Calculated properties

## reaction Al(CH3CH(CH2)CH3)(EtCp)* → Al(EtCp)* + CH3CH(CH2)CH3* on Al-terminated RuAl(100)
optB88-vdW//rev-vdW-DF2 results
remark: the same calculation in rev-vdW-DF2 missed its lab check
reaction barrier measured from the adsorbed reactant: 0.80 eV

## Ta(CH₃O)₅(NH₃)* → Ta(CH₃O)₄(NH₃)* + CH₃O* on TaN(101̄1) (ε phase, N-term.)
RPBE//rev-vdW-DF2 results
remark: the barrier may be too low, as DFT didn't follow the whole path; the top lies below the separated reactants or products
reaction barrier measured from the adsorbed reactant: -0.06 eV

## adsorbed SiH₃Cl → adsorbed SiH₃ + adsorbed Cl on Co/Si-terminated CoSi(100) bearing 1.3 iPr-amd ligands per nm², 1.56 nm² cell, iPr-amd: N,N'-diisopropylacetamidinate
rev-vdW-DF2 results
remark: this method missed its lab check on clean surfaces' barriers; it may split as it lands; the barrier may be too high, as the path starts above the reactants' lowest state
reaction barrier measured from the adsorbed reactant: 0.59 eV

## SiCl₄* → SiCl₃* + Cl* elementary reaction on Si-terminated NiSi₂ ((111) facet) with an Cl precoverage of 8.7 per nm², slab cell with a surface area of 1.15 nm²
rev-vdW-DF2 results
remark: this method missed its lab check on clean surfaces' barriers; the surface itself rearranges; the barrier may be too high, as the path starts above the reactants' lowest state; the layer rearranges into a higher form than its reference, and a lower one may exist; the barrier may be too low, as DFT didn't follow the whole path
reaction barrier measured from the adsorbed reactant: 2.96 eV